Computed values

amorphous SiO$_2$ film surface carrying 4.1 fluorine atoms per nm², ligand transfer F* + Zn(CH3)2 → CH3* + ZnF(CH3), which hands CH3 to a top Si atom (originally bonded to 3 O and 1 F), 1.45 nm² supercell / transition-state theory on HSE06-D3(BJ)//r2SCAN+rVV10 (remark: r2SCAN+rVV10 missed its lab check on barriers; one patch of a glass that a learned potential made; the surface is metastable, as it has a lower form) / log10 of the rate in s⁻¹ at which a free site reacts over the barrier with the gas at 1 Torr, 150 °C: -13.1 / log10 of the rate in s⁻¹ at which a free site reacts over the barrier with the gas at 1 Torr, 250 °C: -10.3 / log10 of the rate in s⁻¹ at which a free site reacts over the barrier with the gas at 1 Torr, 350 °C: -8.4 / log10 k$_{ads}$→TS (s⁻¹) at 150 °C, adsorbed state as reactant: -7.0 / log10 k$_{ads}$→TS (s⁻¹) at 250 °C, adsorbed state as reactant: -3.5 / log10 k$_{ads}$→TS (s⁻¹) at 350 °C, adsorbed state as reactant: -1.0
Si(100)(2×1) with two H atoms per dimer (one on each Si), etch step (*Si)2(*SiH)Si• + CHF3(g) → (*Si)2(*SiH)SiF + CHF2(g) (the dangling bond taking F from CHF3), cell area 1.18 nm² / transition-state theory on HSE06-D3(BJ)//r2SCAN+rVV10 with a CCSD(T) cluster correction (remark: this method missed its lab check on barriers; semilocal DFT tends to lower or remove radicals' barriers) / log base 10 of the number of barrier crossings per second per open site from the gas at 25 °C and 1 Torr: -23.1 / log base 10 of the number of barrier crossings per second per open site from the gas at 250 °C and 1 Torr: -11.8 / log base 10 of the number of barrier crossings per second per open site from the gas at 600 °C and 1 Torr: -5.6 / log10 of the elementary-step rate constant in s⁻¹ from the adsorbed state at T = 25 °C: -14.6 / log10 of the elementary-step rate constant in s⁻¹ from the adsorbed state at T = 250 °C: -2.7
H/Ge(111) at a coverage of one H on every top-layer Ge atom, etch step (*Ge)3Ge(OCH3) + H2O(g) → (*Ge)2Ge(OCH3)(OH) + *GeH (H2O breaking the Ge-Ge back bond), cell area 1.25 nm² / transition-state theory on rev-vdW-DF2//r2SCAN+rVV10 (remark: r2SCAN+rVV10 missed its lab check on barriers) / log base 10 of the number of barrier crossings per second per open site from the gas at 25 °C and 1 Torr: -25.5 / log base 10 of the number of barrier crossings per second per open site from the gas at 250 °C and 1 Torr: -13.5 / log base 10 of the number of barrier crossings per second per open site from the gas at 600 °C and 1 Torr: -7.0 / log10 of the elementary-step rate constant in s⁻¹ from the adsorbed state at T = 25 °C: -21.0 / log10 of the elementary-step rate constant in s⁻¹ from the adsorbed state at T = 250 °C: -7.2 / log10 of the elementary-step rate constant in s⁻¹ from the adsorbed state at T = 600 °C: 0.2